First-principles data

crystal, case, theory, remark, equilibrium trap charge state with E_F at E_v of a-In3GaZn2O8 [e], defect charge state with the Fermi level at the conduction band edge of amorphous In3GaZn2O8 [e]
regular Hf atom (as a self-trapping site) near the interface of amorphous HfO2 on amorphous In3GaZn2O8, "2.4 Å deep in the a-HfO2 layer measured from interface 1, bonded to 6 O", HSE06, one site in one model; shallow levels aren't counted; includes a wider rearrangement of the stack, 2, 0.00
oxygen interstitial close to the amorphous Al2O3/amorphous In3GaZn2O8 interface, "interface 1, depth 2.3 Å (a-Al2O3), coordinated by 2 O at charge +2 and by 1 Al, 1 In, 1 Zn at charge -2", TASK, one site in one model; shallow levels aren't counted; the defect moves or rebonds away from this site; its depth differs with its charge, 1, -2